Q: What does DFT (r2SCAN) give for MgZn5Ti12O30 [Pm, No. 6]?
A: The formation energy from the elements is -2.96 eV per atom.

Task: estimate the DFT (r2SCAN) result for K3NaLa4O8 [R-3m].
Answer: formation energy from the elements -2.87 eV per atom

Task: estimate the r2SCANh result for Ag32OsO2(N2SO2)7N2 [P1].
Answer: formation energy from the elements 0.00 eV per atom

Task: estimate the r2SCAN+rVV10 result for Tb4As2Se3 [Cm, No. 8].
Answer: formation energy from the elements -2.02 eV per atom

Q: What does r2SCAN0 give for Ba26YO26N [P-3m1]?
A: The formation energy from the elements is -2.70 eV per atom.

Q: What does hybrid DFT (HSE06) give for CuGaSnS4 [I-4, No. 82]?
A: The formation energy from the elements is -0.58 eV per atom.

Q: What does DFT (r2SCAN) give for LaBiAl2O6 [Cmc21, No. 36]?
A: The formation energy from the elements is -2.93 eV per atom.

Task: estimate the hybrid DFT (HSE06) result for Zn4TcN5 [I-4, No. 82].
Answer: formation energy from the elements 0.05 eV per atom

Q: What does DFT (r2SCAN) give for KZr4AlC2O2 [P63/mmc]?
A: The formation energy from the elements is -1.63 eV per atom.

Q: What does DFT (r2SCAN) give for Cu4GaTi3Ru4O24 [Immm, No. 71]?
A: The formation energy from the elements is -1.50 eV per atom.

Q: What does DFT (r2SCAN) give for MnTi3O6 [R3]?
A: The formation energy from the elements is -2.98 eV per atom.

Task: estimate the DFT (r2SCAN) result for Hf2TaOs [Fm-3m, No. 225].
Answer: formation energy from the elements -0.18 eV per atom